Simulation summary

Hf4Fe3Ir (P4/mmm) was studied in HSE12s, where its net moment equals 0.91 μB per atom.
Within HSE06 hybrid DFT, InTaO4 (indium tantalate) (C2) is found to have an energy relative to the P2/c order of 43.67 meV/atom.
Within r2SCAN meta-GGA, CaMnCl6 (R-3) is found to have an energy of formation of -1.65 eV per atom.
KReF6 (Fm-3m) (+1% uniaxial strain along [110]) was studied in DFT (PBEsol), where its volume equals 22.9 Å³ per atom.
Lu5Se4P (I4/mmm) was studied in DFT-LDA, where its density of states within about 0.2 eV of the Fermi level equals 0.373 states/eV per atom.
Within GW (G0W0@PBE), MoH3F3 (R3m) (at 4 GPa) is found to have a calculated smallest direct gap of 5.099 eV.
Li2CuSbS4 (Pc) (biaxially strained by -2% in the (001) plane) was studied in Hartree-Fock, where its median energy of the optical transitions equals 14.14 eV.
GeS2 (I-42d) (+1.5% uniaxial strain along [001]) was studied in RS-DDH, where its calculated band gap equals 4.10 eV. In experiments on unstrained GeS2 (phase not stated), the band gap is 3.4 eV.
Within rev-vdW-DF2, HgGaCl4 (P-1) (under 4 GPa pressure) is found to have a volume of 22.9 Å³ per atom.
Ga4BAs2Sb3 (Imm2) was studied in r2SCAN meta-GGA, where its energy of formation equals -0.14 eV per atom.
Within MACE-MPA-0 (machine-learned potential), In4GaAs3Bi2 (Imm2) is found to have a lowest optical phonon at the zone centre (negative if imaginary) of -78.71 cm⁻¹.
Within AK13, PbBi4S7 (Cm) is found to have a calculated band gap of 1.67 eV.
FePd8 (I4/mmm) (FM spin arrangement) was studied in MS1, where its density of states within about 0.4 eV of the Fermi level equals 0.857 states/eV per atom, its spin polarisation near the Fermi level equals -29.22 % and its largest spin moment on one atom equals 3.540 μB.
C14H8S6 (P2_1/c) was studied in DD-RSH-CAM, where its calculated band gap equals 2.60 eV.
Within r2SCAN meta-GGA, Mg4Au3Sn (R-3m) is found to have a density of 8.964 g/cm³, a mean distance to the nearest neighbour of 2.802 Å, a lattice constant a of 4.710 Å, a lattice constant c of 23.34 Å and a mean distance from the Sn site to its 14 nearest neighbours of 3.128 Å.
Y5NiS4 (I4/m) was studied in DFT (PBEsol), where its volume equals 20.5 Å³ per atom.